First-principles data

pyrochroite Mn(OH)2 (space group P-3m1) was studied in r2SCAN+U+rVV10, where its mean combined spin moment of each Mn atom and the polarization it induces equals 5 Bohr magnetons.

MnCuRb2Se4 (space group #70) was studied in r2SCAN+rVV10, where its mean combined spin moment of each Mn atom and the polarization it induces equals 2 Bohr magnetons.

Fe2Sr2BaN4 (space group #71) was studied in r²SCAN, where its mean combined spin moment of each Fe atom and the polarization it induces equals 2.01 Bohr magnetons.

PdNi3K2F12 (space group #166) was studied in r2SCAN+U, where its mean combined spin moment of each Ni atom and the polarization it induces equals 2 Bohr magnetons.

Within r2SCAN+U, V4TiMnO12 (space group #5) is found to have a mean combined spin moment of each Mn atom and the polarization it induces of 5 Bohr magnetons.

Within r²SCAN, InYLa (space group #194) is found to have a mean combined spin moment of each La atom and the polarization it induces of 0.64 Bohr magnetons and a mean combined spin moment of each Y atom and the polarization it induces of 0.36 Bohr magnetons.

Ru5V2SiB2 (space group #127) was studied in r²SCAN, where its mean combined spin moment of each V atom and the polarization it induces equals 0.46 Bohr magnetons.

Within r²SCAN, Ruddlesden-Popper Al2Gd2SrO7 is found to have a mean combined spin moment of each Gd atom and the polarization it induces of 7 Bohr magnetons.

Within r2SCAN+U, CoSrLi2O4 (space group #121) is found to have a mean combined spin moment of each Co atom and the polarization it induces of 5 Bohr magnetons.

Within r²SCAN, BaRu(BO3)2 (space group R-3) is found to have a mean combined spin moment of each Ru atom and the polarization it induces of 2 Bohr magnetons.

CoEuNaH6 (space group #216) was studied in r2SCAN+U, where its mean combined spin moment of each Eu atom and the polarization it induces equals 7 Bohr magnetons.

V2RhSrO8 (space group #164) was studied in r²SCAN, where its mean combined spin moment of each Rh atom and the polarization it induces equals 1 Bohr magnetons.

RhAg2F8 (space group #12) was studied in r²SCAN, where its mean combined spin moment of each Ag atom and the polarization it induces equals 0.90 Bohr magnetons and its mean combined spin moment of each Rh atom and the polarization it induces equals 1.1 Bohr magnetons.

Within r²SCAN, InAg6F12 (space group #148) is found to have a mean combined spin moment of each Ag atom and the polarization it induces of 0.50 Bohr magnetons.

Within r²SCAN, RuTl6O6 (space group #148) is found to have a mean combined spin moment of each Ru atom and the polarization it induces of 1.98 Bohr magnetons.

Within r2SCAN+U, VTaO4 (space group #65) is found to have a mean combined spin moment of each V atom and the polarization it induces of 2 Bohr magnetons.

MnCd5Cl12 (space group #12) was studied in r2SCAN+U+rVV10, where its mean combined spin moment of each Mn atom and the polarization it induces equals 5 Bohr magnetons.

Within r²SCAN, NaRuF6 (space group R-3) is found to have a mean combined spin moment of each Ru atom and the polarization it induces of 3 Bohr magnetons.

Within r²SCAN, Fe2La2O7 (space group #227) is found to have a mean combined spin moment of each Fe atom and the polarization it induces of 3.98 Bohr magnetons.

Nb3Cr2Mn7 (space group R-3m) was studied in r²SCAN, where its mean combined spin moment of each Cr atom and the polarization it induces equals 2.39 Bohr magnetons.

MgCoRuSn (space group F-43m) was studied in r²SCAN, where its mean combined spin moment of each Co atom and the polarization it induces equals 0.71 Bohr magnetons.

AuNi4Y (space group #216) was studied in r²SCAN, where its mean combined spin moment of each Ni atom and the polarization it induces equals 0.34 Bohr magnetons.

Hf2MnCu (space group P4/mmm) was studied in r²SCAN, where its mean combined spin moment of each Mn atom and the polarization it induces equals 1.94 Bohr magnetons.

cubic double perovskite WMnSr2O6 was studied in r2SCAN+U, where its mean combined spin moment of each Mn atom and the polarization it induces equals 5 Bohr magnetons.

CoBaO2Cl (space group #63) was studied in r²SCAN, where its mean combined spin moment of each Co atom and the polarization it induces equals 1.89 Bohr magnetons.

Within r2SCAN+U+rVV10, TiLiRb2Br6 (space group #12) is found to have a mean combined spin moment of each Ti atom and the polarization it induces of 1 Bohr magnetons.

Within r2SCAN+U, EuRb2Br4 (space group #55) is found to have a mean combined spin moment of each Eu atom and the polarization it induces of 6.96 Bohr magnetons.

CrCa2SrF8 (space group #47) was studied in r2SCAN+U, where its mean combined spin moment of each Cr atom and the polarization it induces equals 4 Bohr magnetons.

Within r2SCAN+U, olivine-type NiLiAsO4 is found to have a mean combined spin moment of each Ni atom and the polarization it induces of 2 Bohr magnetons.

Within r2SCAN+rVV10, C6H14Cl2FeNO5 (space group P-1) is found to have a mean combined spin moment of each Fe atom and the polarization it induces of 5 Bohr magnetons.

CrBiO4 (space group #14) was studied in r2SCAN+U+rVV10 (remark: Some of its fitted couplings may be false, so none of these values can be relied on), where its mean combined spin moment of each Cr atom and the polarization it induces equals 1 Bohr magnetons.

Within r²SCAN, Rh2CuO4 (space group #141) is found to have a mean combined spin moment of each Cu atom and the polarization it induces of 0.99 Bohr magnetons.